1. O-precovered Ru(0001) (0.25 ML, hcp sites, 2×2), F atom (in C4F5; bonded to C, and to Ru of the surface) of reacted hexafluorobutadiene (split into F (on Ru) and C4F5 (on O and Ru)), coverage 0.99 × 10¹⁴ cm⁻²: PBEsol ΔSCF on r²SCAN+rVV10 geometries (remark: not checked against measurements; other products may be lower) core-level F 1s binding-energy shift (relative to F bonded to C in gaseous C4F6, F-C 1.31 Å, after adding the adsorbate-free surface's work function) -4.02 eV
2. NbAl3 (niobium trialuminide) [I4/mmm, tetragonal], Mg diffusion by exchange with a vacancy, on the Al sublattice, in a pair with one Al vacancy: RPBE on r²SCAN geometries (remark: the same calculation in r2SCAN missed its lab check) activation energy of diffusion at a fixed vacancy concentration 1.02 eV
3. CCHCHC on CO-precovered Rh(111) (4.0 CO/nm²), 1.01 nm² surface supercell: rev-vdW-DF2 shortest bond from adsorbate C to surface Rh 1.96 Å, longest C-C bond length within the adsorbate 1.46 Å, C-H bond length within the adsorbate 1.09 Å
4. tetragonal germanium dioxide, Al(Ge)–N(O) pair, charge +1, spin 1/2, about C1 symmetry, nucleus: Al with 5 O at 1.76 to 1.97 Å and 1 N at 1.89 Å, part of the defect, 1.89 Å from the atom with the most spin: PBEsol on HSE06 geometries (remark: this charge is never the stable one) quadrupole coupling eQVzz/h of ²⁷Al 6.50 MHz, net spin on the atom (in its Voronoi cell) 0.001 electrons